Simulation summary

Calculations on an In atom (bonded to 6 O; 3.66 Å from the defect) at interstitial H (charge -1; as H on metal; nearest metals Ga at 1.7 Å, In at 2.1 Å, Ga at 2.5 Å, Ga at 3.1 Å and Ga at 3.4 Å) in a-In-Ga-O (cation ratio In:Ga = 1:2) with LAK on r2SCAN geometries (remark: such values missed their lab check, which had only other elements; a learned potential made the glass; usually not the lowest form at this charge) yield a C_Q(¹¹⁵In) of -165 MHz. With LAK on r2SCAN geometries, we obtain for an O atom (bonded to 2 In and 2 Zn; to 2 In and 3 Zn without the defect; 2.81 Å from the defect) at an O vacancy holding two H (charge 0; as two H on metals; the missing O was bonded to 1 In and 2 Zn; nearest metals Zn at 1.9 Å, In at 2.1 Å, Zn at 2.1 Å, Zn at 2.8 Å and Zn at 3.0 Å) in a-In–Ga–Zn–O with cation ratio In:Ga:Zn = 5:1:6 (remark: such values missed their lab check; a learned potential made the glass; includes a lasting rearrangement of the glass) a C_Q (e²qQ/h) of ¹⁷O of 2.30 MHz. With r2SCAN on r2SCAN+rVV10 geometries, we obtain for an O atom (bonded to H and C) of intact adsorbed acetylacetone (enol) on bare 4H-SiC(11-20) (coverage 0.93 per nm²) (remark: at best metastable, as a reacted form is lower) a net Bader charge of the oxygen atom in the ground state of -1.19 e, a final-state Bader charge of O, including the core-hole charge of -0.75 e and a change in adsorbate Bader electron population from the ground state to the core-hole state (overestimates electron transfer) of 0.40. With r²SCAN, we obtain for an O vacancy with added NH near the interface of amorphous SiO2 on amorphous InGaZnO4 (0.7 Å into the amorphous InGaZnO4 from interface 2) (remark: one site in one model; the glass itself may hold the carrier; the same calculation in HSE06 missed its lab check) an E_t − E_v (+2/0), a-InGaZnO4 of 0.56 eV. With HSE06 on r2SCAN geometries, we obtain for an In atom (bonded to 6 O; 3.47 Å from the defect) at an O vacancy holding one H (charge +1; as H on metal; the missing O was bonded to 3 In and 1 Zn; nearest metals In at 2.3 Å, In at 2.4 Å, In at 2.4 Å, Zn at 2.7 Å and In at 2.9 Å) in a-In-Zn-O (cation ratio In:Zn = 2:1) (remark: such values missed their lab check, which had only other elements; a learned potential made the glass; the structure isn't a minimum in HSE06; includes a lasting rearrangement of the glass) a C_Q(¹¹⁵In) of -204 MHz. Calculations on a regular Si-Si bond with added OH near the interface of nitrided SiO2 on Si(001) (1.2 Å into the Si from interface 1) with HISS (remark: one site in one model; a metastable level in HSE06; a lower structure may be missing; its rebonding leaves an atom further out short of a bond; the defect moves or rebonds away from this site; the same calculation in HSE06 missed its lab check) yield a defect level (0/-1) above E_V of silicon of 1.25 eV. With PBEsol ΔSCF on r2SCAN+rVV10 geometries, we obtain for a Br atom (bonded to Ti of the surface; accepting an H bond from O) of reacted HBr (split into Br (on Ti) and H (on O)) on chlorinated rutile TiO2(110), with 2.6 terminal Cl and 2.6 bridging Cl per nm² (coverage 0.87 per nm²) (remark: not checked against measurements; other products may be lower) a chemical shift ΔE_b of the bromine 3d5/2 binding energy relative to bromine bonded to hydrogen in HBr vapour of -2.97 eV. With HSE, we obtain for B on Si's site next to La on Hf's site in HfSiO4 (space group I41/amd) (in its lowest form at each charge) (remark: the pair may not be bound; the supercell may bias an open shell's anisotropy; not checked against measurements) a (-1/-2) charge transition level above the VBM at -1.5% hydrostatic volume change of 1.860 eV, a (-1/-2) charge transition level above the VBM at +1.5% hydrostatic volume change of 1.814 eV, an ε(-1/-2) − E_VBM at -2% biaxial (001) strain of 1.986 eV, an ε(-1/-2) − E_VBM at +2% biaxial (001) strain of 1.692 eV, a Fermi level above E_V at which the stable charge state changes between -1 and -2, for the lowest-energy defect orientation at -1% strain under uniaxial stress along [100] of 1.873 eV and a Fermi level above E_V at which the stable charge state changes between -1 and -2, for the lowest-energy defect orientation at +1% strain under uniaxial stress along [100] of 1.803 eV. Calculations on TiO2:P (anatase, 4 P in place of Ti plus 1 vacant Ti site per 16 f.u.) (lowest arrangement found, stress-free, space group P1) with GGA-PBEsol (remark: not checked against measurements) yield a lowest non-acoustic phonon frequency at the gamma point (47-atom cell, LO-TO splitting omitted) of 62 cm-1 and a highest optic-mode wavenumber at the Brillouin-zone centre (cell of 47 atoms, LO–TO splitting omitted) of 1232 cm-1. Calculations on an O vacancy holding one H in amorphous In-Ti oxide (In:Ti = 5:1) with HISS (remark: a learned potential made the glass; not checked against measurements; leaves out levels buried in the valence band; some of its traps are shallow in r2SCAN, and may ionise in a larger cell) yield a site-to-site spread (SD) of the occupied defect Kohn-Sham eigenvalue, charge state -1 of 0.26 eV. With HSE, we obtain for near-interfacial V_O defect with one S atom added, a-HfO2 on a-In2O3 (0.0 Å into the amorphous HfO2 from interface 1) (remark: one site in one model; a lower state of another sort isn't counted; a lower structure may be missing; the defect moves or rebonds away from this site; includes a wider rearrangement of the stack; an unsure charge correction; its depth differs with its charge; not checked against measurements) an energy released on binding a free S atom, with the Fermi level at the valence-band maximum of amorphous In2O3 of 9.36 eV and an energy released on binding a free S atom, with the Fermi level at mid-gap of amorphous In2O3 of 5.29 eV. Calculations on a surface O atom (bonded to 2 Hf, and to Ti of the adsorbate; 0.7 Å below the adsorbate-free surface's top heavy atom) beside the adsorbed product of the step O-H* + O-Ti(OiPr)3* → (O)2Ti(OiPr)2* + iPrOH (earlier: Ti(OiPr)4 binds at O-H and loses OiPr as iPrOH) on hydroxylated monoclinic HfO2 (-111) facet with 2.3 terminal OH and 2.3 μ-OH groups per nm² (coverage 0.76 per nm²) with r2SCAN ΔSCF on r2SCAN+rVV10 geometries (remark: its lab check passed, but had no case like this; the product may have lower forms) yield a binding energy E_b of the oxygen 1s level with respect to the vacuum level of the surface without adsorbates (calibrated to one measured line) of 535.05 eV, an O 1s CLS relative to the substrate component of -0.16 eV, an initial-state term of ΔE_B(O 1s) relative to the substrate line of -0.13 eV and a screening component of the substrate-referenced oxygen 1s binding-energy shift of -0.03 eV. Calculations on Si-C bond cleavage of the SiF3-CH2OH cluster by the OH⁻ anion in aqueous solution (pristine or plasma-exposed low-k film model) (3 further explicit waters, etchant at 1 mol/L, associative path) with ωB97M-V/C-PCM//B3LYP-D4 (remark: this method missed its lab check) yield a Gibbs free energy of the reactant complex relative to the separated reactants at 25 °C of 5.6 kJ/mol, a ΔG‡(TS1) vs. separated reactants (Si–O formation + H transfer, 25 °C) of 12.7 kJ/mol, a ΔG of the adduct intermediate with respect to the separate reactants at 25 °C of -79.9 kJ/mol, a Gibbs energy of the second transition state relative to the separated reactants, Si–O forms, Si–C breaks and H transfer, 25 °C of 57.2 kJ/mol and a G_rel of the product complex (25 °C, reference: infinitely separated reactants) of -191.8 kJ/mol. Calculations on the reaction Al(N(CH3)2)(EtCp)* → Al(EtCp)* + N(CH3)2* on Al-terminated NiAl(100) with r2SCAN+rVV10//rev-vdW-DF2 (remark: the same calculation in rev-vdW-DF2 missed its lab check; an adsorbate's ring lies on the surface, and has nearly left its metal) yield a transition-state energy relative to the adsorbed reactant of 1.10 eV. With r2SCAN molecular dynamics, we obtain for the recoil ejection of W from the surface of initially bare W(110), then modified (added O: 7.1 per nm²) (kick along the outward normal to the W atom, which has 10 W-W and 2 W-O bonds to the surface and lies 1.15 Å below the highest atom, 0.85 nm² cell at 0 K, one trajectory after a recoil of 14.09 eV) a restoring force F acting on the recoiling W atom at 140.06 fs of 1.58 eV/Å, a restoring force F acting on the recoiling W atom at 182.01 fs of 0.96 eV/Å, a restoring force F acting on the recoiling W atom at 232.31 fs of 0.29 eV/Å and a restoring force F acting on the recoiling W atom at 286.3 fs of 0.15 eV/Å. With r²SCAN, we obtain for solute Co atoms in molybdenum disilicide (space group I4/mmm) (rich limits set by the pure elements or spontaneous vacancies, ignoring other compounds) (remark: this method missed its lab check; may not be converged with the cell's size; this route is in doubt) a Q (V_Mo mechanism, equilibrium, Mo-rich, from the most stable site) of 10.99 eV, an equilibrium activation energy Q for diffusion via Si vacancies in the Mo-rich limit, measured from its lowest-energy site of 2.43 eV, an equilibrium activation energy Q for diffusion via Mo vacancies in the Si-rich limit, measured from its lowest-energy site of 8.79 eV and a Q (V_Si mechanism, equilibrium, Si-rich, from the most stable site) of 4.46 eV. With r2SCAN molecular dynamics, we obtain for the recoil ejection of InBr from the surface of rearranged form of amorphous InGaZnO4 with OH, then modified (OH replaced by Br: 6.9 per nm²) (kick along the outward normal to the group InBr as a whole, which has 3 In-O and 2 In-Br bonds to the surface and whose In lies 1.83 Å below the highest atom, 1.16 nm² cell at 0 K, one trajectory after a recoil of 8.896 eV, the departing fragment being the kicked atoms with any ligands that hung on them, less any that have broken away) (remark: a learned potential made the glass) a fragment magnetic moment from atomic-sphere integration, t = 20.04 fs of 0.00 μB, a fragment magnetic moment from atomic-sphere integration, t = 38.04 fs of 0.00 μB, a fragment magnetic moment from atomic-sphere integration, t = 59.04 fs of 0.00 μB, a fragment magnetic moment from atomic-sphere integration, t = 83.04 fs of 0.00 μB, a fragment magnetic moment from atomic-sphere integration, t = 116.04 fs of 0.00 μB and a fragment magnetic moment from atomic-sphere integration, t = 152.04 fs of 0.14 μB. Calculations on substitutional Al next to substitutional Pt in silicon (net spin 1 μB at charge 0 and 0 μB at charge -1) with HSE (remark: the spin is unsure; such energies were too low in their lab check) yield a vertical PL energy, conduction band electron captured by the defect at q = 0 of 0.34 eV, a vertical defect-to-conduction-band transition energy, initial charge -1 of 0.67 eV, a vertical transition energy for radiative hole capture, initial charge state -1 of 0.47 eV and a vertical optical ionization energy, hole to the valence band, initial charge state 0 of 0.80 eV. With r2SCAN+rVV10, we obtain for a loss peak (mostly the C-H stretch of CH3 bonded to N; the higher in wavenumber of 2 such) in the infrared difference spectrum (after less before, reacting groups only, field normal to the surface, 20 cm-1 line width) of the step SiMe3* → SiMe2* + Me* (earlier: SiMe3(NMe2) dissociates at its bond to NMe2) on bare Ir(111) surface (1.0 nm² cell) (remark: not checked against measurements; the product may have lower forms) an IR intensity loss per cell (equivalent single line of the same peak height) of 2.1 km/mol. Calculations on one Cd atom on a free-standing 1H-MoTe2 monolayer with a top-bottom Te vacancy pair at the closest possible separation (at its deepest site) with r2SCAN+rVV10 (remark: at its deepest site the atom has taken the place of one Mo, which it pushed off) yield a distance from the sheet's mid-plane of 0.58 angstrom, a Bader charge of Cd of 0.19 e, a Hirshfeld-partitioned spin magnetization on Cd of 0.00 μB, a total magnetic moment of 0.0 μB and a shortest cadmium–molybdenum distance of 2.77 angstrom. Calculations on gaseous Al2(hmds)2(Me)2(NH2)2 in the saturated vapor over solid Al2(hmds)2(Me)2(NH2)2 (molecular crystal, space group P21/c, 2 formula units per primitive cell, hypothetical packing copied from the Ga analogue) with r2SCAN+rVV10//rev-vdW-DF2 (remark: the same calculation in rev-vdW-DF2 missed its lab check on differences between like compounds; melting and decomposition are ignored; a very soft mode may overstate the entropy and pressure) yield a y_i at T_sat(1 Torr) of 1. Calculations on an O atom (bonded to 3 In; 3.69 Å from the defect) at an O vacancy holding one H (charge +1; as H on metal; the missing O was bonded to 2 In, 1 Ga and 1 Zn; nearest metals Ga at 1.9 Å, Zn at 2.1 Å, In at 2.3 Å, In at 2.7 Å and In at 3.2 Å) in amorphous In-Ga-Zn oxide (In:Ga:Zn = 3:2:1) with LAK on r2SCAN geometries (remark: such values missed their lab check; a learned potential made the glass) yield a C_Q (e²qQ/h) of ¹⁷O of 4.84 MHz. Calculations on one impact of a neutral 25 eV F atom on bare Ru(0001) (incident along the normal, on a line that passes 0.77 Å from Ru at the top and 1.30 Å from Ru 2.0 Å below the top, slab at 0 K, depths below the host's highest atom, negative above it) with r2SCAN molecular dynamics (remark: one trajectory, not a mean) yield a distance from the projectile to the nearest atom at 28.3 fs of 1.88 angstrom, a distance from the projectile to the nearest atom at 33 fs of 2.15 angstrom, a distance from the projectile to the nearest atom at 37.6 fs of 2.11 angstrom, a distance from the projectile to the nearest atom at 46.8 fs of 2.52 angstrom and a distance from the projectile to the nearest atom at 51.6 fs of 2.88 angstrom. With GGA-PBEsol, we obtain for interfacial Sb in the Mo(110)/Ti-TiN(111) coincidence interface (Ti-terminated TiN) (one solute atom per 0.98 nm², matched at 14:13 surface cells, rotated by 0.8°, TiN strained by 0.2% and -2.7%) (remark: not checked against measurements; an idealized interface, with no sites tried inside the TiN) a segregation energy at the most stable site, relative to a substitutional site in bulk Mo (negative = favorable segregation) of -0.94 eV.